First-principles data

TiSi2(001) (Strukturbericht C54, clean surface), surface Ti atom (bonded to H and 8 Si, and to Se of the adsorbate; level with the adsorbate-free surface's top heavy atom) beside reacted H2Se (split into HSe (on Si and Ti) and H (on Si and Ti)), coverage 0.64 per nm² / r²SCAN on r²SCAN+rVV10 geometries (remark: the thin slab distorts; the surface is metastable, as it has a lower form; other products may be lower) / ground-state QTAIM charge of Ti: 1.31 e / atoms-in-molecules (AIM) charge on Ti with the core vacancy present and its charge counted: 0.90 e
TiO2(001) (anatase, hydroxylated, terminal OH at 4.7 nm⁻²), surface Ti atom (bonded to 6 O; 1.5 Å below the adsorbate-free surface's top heavy atom; Ti-O 1.83 to 2.18 Å) beside intact adsorbed ZrCl4, coverage 0.78 per nm² / r²SCAN on r²SCAN+rVV10 geometries (remark: the real surface's full reconstruction is left out; less sure, as electrons probably drifted into a level that the hole pulls down) / atoms-in-molecules (AIM) charge on Ti with the core vacancy present and its charge counted: 2.10 e